* low-density non-crystalline InGaZnO₄ (mass density 5.53 g/cm³), Ga atom (with a share of the trapped electrons; neighbours O at 1.86, 1.86 and 1.93 Å; nearest metal In at 2.65 Å; 1.8 Å from the defect) at an O vacancy (charge 0; the missing O was bonded to 2 In and 1 Ga; nearest metals Ga at 1.8 Å, In at 1.8 Å, In at 2.7 Å, Ga at 2.9 Å and Zn at 3.3 Å): DFT (r2SCAN) (remark: such values missed their lab check; a learned potential made the glass) quadrupole interaction constant C_Q of the ⁷¹Ga nucleus 11.7 MHz, EFG asymmetry parameter η 0.53
* Si–N bond cleavage by F⁻ in the silicon nitride cluster model Si(NH₂)₂F-NHSiH₃ in aqueous solution, 4 further explicit waters, etchant at 1 mol/L, associative path: LC-ωPBE-D3(BJ)/SMD//B3LYP-D4 (remark: this method missed its lab check) ΔG_RC relative to isolated reactants (T = 25 °C) 23.7 kJ mol⁻¹, first transition-state free energy with respect to infinitely separated reactants (silicon–oxygen bond formation and hydrogen transfer, 25 °C) 68.2 kJ mol⁻¹, ΔG of the first intermediate (adduct) vs. separated reactants at 25 °C 45.9 kJ mol⁻¹, ΔG(TS2, 2 H transfers) vs. separated reactants at 25 °C 54.8 kJ mol⁻¹, ΔG(IM2) relative to isolated reactants (adduct, T = 25 °C) -25.1 kJ mol⁻¹, G_rel of the 3rd TS (Si-F bond-forming step, T = 25 °C, zero at separated reactants) 47.3 kJ mol⁻¹
* thermal ALD of Mo on Mo(110) from Mo(C6H6)2, then HCOOH, doses: 10 Pa for 2 s then 100 Pa for 10 s, with 5 s purges: a mean-field microkinetic model on rev-vdW-DF2 (worse than guessing on published processes) (remark: this model missed its lab check; the model has no sink for the precursor's carbon, so any that stays limits growth; saturation is unsure, as dense layers rebuild the surface; no growth of Mo, with solid C favoured; that may be false, as this functional puts deposition too far uphill; a gap in growth may be false, as a full layer can jam in the model) net Mo growth per cycle at 300 °C 0.00 atoms/nm²
* Si-N cleavage reaction in silicon nitride wet etching by aqueous OH⁻ (model cluster SiF₃-N(SiH₃)₂), 3 further explicit waters, etchant at 1 mol/L, associative path: LC-ωPBE-D3(BJ)/SMD//B3LYP-D4 (remark: this method missed its lab check; no saddle was found, so a constrained structure stands in for it; in ωB97M-V/SMD it lies below a neighboring minimum, so is no barrier from that side) first transition-state free energy with respect to infinitely separated reactants (silicon–oxygen bond formation and hydrogen transfer, 25 °C) 36.1 kJ mol⁻¹
* isolated neutral Ca–Sb atom pair, lowest electronic state found, classical scattering by the repulsive part of the potential, Sb striking Ca at rest, by laboratory energy: scalar-relativistic r²SCAN (remark: not checked against measurements) nuclear stopping cross-section ε_n at an incident energy of 404 eV 724 eV Å², nuclear stopping cross-section ε_n at an incident energy of 1211 eV 1280 eV Å², nuclear stopping cross-section ε_n at an incident energy of 4038 eV 2160 eV Å², nuclear stopping cross-section ε_n at an incident energy of 12114 eV 3230 eV Å²
* layered hexagonal (held flat) AlN with Lu on 16.7% of the cation sites, clamped to the wurtzite phase's (0001) plane at +3% biaxial strain, one quasi-random Al40Lu8N48 cell: DFT (r2SCAN) (remark: not checked against measurements) unit-cell parameter a 3.308 angstrom, unit-cell edge c 4.423 angstrom
* the gas-phase dissociative ionization e⁻ + MoH2F2 → MoH2F + F⁺ + 2 e⁻: PBE0-D3(BJ)//ωB97X-D3(BJ) (remark: not checked against measurements; a ground state's spin is unsure) thermochemical threshold E_th(0 K) 22.68 eV
* gas-phase dissociation GaMe3(C2H4) → GaMe2(C2H4) + CH3: CCSD(T)//ωB97X-D3(BJ) (remark: not checked against measurements) bond dissociation energy at 0 K 2.78 eV
* YF₃(010) surface, ligand transfer F* + BCl3 → Cl* + BFCl2, which hands Cl to a top Y atom (originally bonded to 8 F), 1.66 nm² cell: HSE06-D3(BJ)//r²SCAN+rVV10 (remark: r2SCAN+rVV10 missed its lab check on barriers; a lower path may exist; the saddle may be that of another motion) E(TS) − E(adsorbed state) 0.24 eV, transition-state energy relative to the separated reactants -0.74 eV, E_a,rev (from the adsorbed products) 0.11 eV, effective barrier including desorption, defined as the largest rise from any state to a later state 0.44 eV
* wurtzite AlN(0001) sandwiched between short-circuited Ru(0001) electrodes, 10 cation planes thick, hcp Ru strained to fit the film, abrupt single-domain model: RPBE on r²SCAN+rVV10 geometries (remark: the same calculation in r2SCAN+rVV10 missed its lab check; sensitive to the k-mesh; includes any change in the interface's bonding) ferroelectric modulation of the electron barrier height (polarisation away from minus towards the electrode) -0.20 eV
* amorphous SiO2 with 4.1 OH per nm², reaction C4H10O3P* + H2O → BuPO3H2 + OH* at a full inhibitor layer of butylphosphonic acid (bound by BuPO3H2 + OH* → PC4H10O3* + H2O; 3.4 per nm²), 1.45 nm² cell, gas at 10 Pa: transition-state theory on ωB97M-V//r²SCAN+rVV10 (remark: r2SCAN+rVV10 missed its lab check on layers' densities and losses; one patch of a glass that a learned potential made; the slab has a lower form) E_a,des of the gaseous product at 250 °C (Arrhenius) 1.09 eV, log10 k in s⁻¹ for the product desorption step at 250 °C 9.3
* an isolated pair of neutral P atoms, lowest electronic state found, spin-unrestricted: scalar-relativistic Hartree-Fock (remark: unlike r2SCAN's) number of spin-up minus spin-down electrons with the atoms 0.4 Å apart 4
* isolated neutral Al–Se atom pair, lowest electronic state found, relative to the separate atoms: scalar-relativistic MP2 (remark: not checked against measurements) V(r = 2 Å) -3.587 eV
* reaction [Fe(H₂O)₆]³⁺ + CHO₂⁻ ⇌ [Fe(CHO₂)(H₂O)₅]²⁺ + H₂O in aqueous solution, ligand, in any protonation state: formate: r²SCAN-D4/SMD//B3LYP-D4 with 12 explicit outer waters (remark: the same calculation in ωB97M-V/SMD missed its lab check; the method's mean absolute error on like measurements is 1.9 log units) log10 of the association constant at 25 °C 5.4
* the gas-phase ion-pair formation e⁻ + InCl3(OH2) → InCl2(OH2)⁺ + Cl⁻ + e⁻: CCSD(T)//ωB97X-D3(BJ) (remark: not checked against measurements) thermochemical threshold E_th(0 K) 7.59 eV
* GaP, Alᵢ: DD-RSH-CAM (remark: the guest may have taken a host atom's site) shortest Al–P bond length, q = +1 2.30 angstrom
* amorphous Ga-Zn-O with Ga:Zn = 1:5, O atom (bonded to 4 Zn; 3.51 Å from the defect) at an O vacancy holding two H (charge 0; as two H on metals; the missing O was bonded to 4 Zn; nearest metals Zn at 1.7 Å, Zn at 1.8 Å, Zn at 2.8 Å, Zn at 2.9 Å and Zn at 3.7 Å): LAK on r²SCAN geometries (remark: such values missed their lab check; a learned potential made the glass; the sign means little, as η is near 1) C_Q(¹⁷O) -1.90 MHz
* TiSi2 (Fddd), N migration by the interstitial mechanism, at the highest saddle for diffusion in three dimensions, N next to 2 Si and 2 Ti: DFT (r2SCAN) energy ħω of the lower of the two N modes transverse to the diffusion path (frozen lattice) 36 meV, ħω of N (stiffer of two modes perpendicular to the path, fixed host) 106 meV
* hexagonal NiWP (#189), r2SCAN structure: hybrid DFT (HSE06) Fermi velocity averaged over the Fermi surface 3.25 ×10⁵ m/s
* *NH₃ → *NH₂ + *H on C₂H₅*-precovered Ru(101̄5), 5.9 C₂H₅* nm⁻², 1.35 nm² cell: rev-vdW-DF2 (remark: this method missed its lab check on clean surfaces' barriers; the layer has a lower arrangement that the search missed; the layer rearranges into a higher form than its reference, and a lower one may exist; the search may have missed a lower arrangement of the layer; any barrier to entering the layer is left out) transition-state level on the energy profile, with the gas-phase reactant as zero 0.12 eV
* gas-phase ligand exchange between NbF₅ and AlH₃ to form NbHF₄ and AlH₂F: transition-state theory with Eckart tunneling on ωB97M-V//ωB97X-D3(BJ) (remark: not checked against measurements; in ωB97M-V at 300 °C it's limited by collisions, so only an upper bound; overstated, as the saddle lies below the reactants) log₁₀ of the second-order rate constant (cm³ molecule⁻¹ s⁻¹) in the infinite-pressure limit at 100 °C -9.4, log₁₀ of the second-order rate constant (cm³ molecule⁻¹ s⁻¹) in the infinite-pressure limit at 200 °C -9.3, log₁₀ of the second-order rate constant (cm³ molecule⁻¹ s⁻¹) in the infinite-pressure limit at 300 °C -9.3, log₁₀ of the second-order rate constant (cm³ molecule⁻¹ s⁻¹) in the infinite-pressure limit at 400 °C -9.2
* surface reaction CHCHCHC_ads → CHCHC_ads + CH_ads on RuAl(100), Al termination: r²SCAN+rVV10//rev-vdW-DF2 (remark: the same calculation in rev-vdW-DF2 missed its lab check) activation barrier relative to the adsorbed reactant 1.41 eV
* gas-phase protolysis MoCp(CO)2(NO) + HCl → MoCl(CO)2(NO) + CpH: ωB97X-D3(BJ) activation entropy ΔS‡ at 298 K and 1 bar for the singlet pathway from isolated reactants -153.4 J/(mol K), zero-point energy of the singlet transition state relative to the separated reactants -2.9 kJ mol⁻¹
* Pca2_1 ZrO₂ (111) slab in vacuum (5 cation layers), polar axis c, with 3 H2O taken up on each face per 46 Å² cell: r²SCAN+rVV10 (remark: not checked against measurements; sensitive to the arrangement of H; the k-mesh can miss a band edge) IP of the P+ surface 5.30 eV, ionisation potential at the negatively polarised face 7.03 eV, electron affinity of the positive polar surface 1.70 eV, electron affinity (EA) on the face with negative polarisation charge 3.43 eV, calculated VBM–CBM gap (counting any surface states) 3.6 eV